Simulation summary

| Formula | Space group | Theory | Isochoric specific heat at 298 K [J/(g K)] |
|---|---|---|---|
| tetragonal SeTeZn2 | I-42d, No. 122 | r2SCAN+rVV10 | 0.283 |
| monoclinic O2S2SnSr2 | C2/m, No. 12 | r²SCAN | 0.393 |
| monoclinic F4MnNa | P2_1/c, No. 14 | r2SCAN+U | 0.819 |
| La2CoPtO6 | P21/c | r2SCAN+U | 0.323 |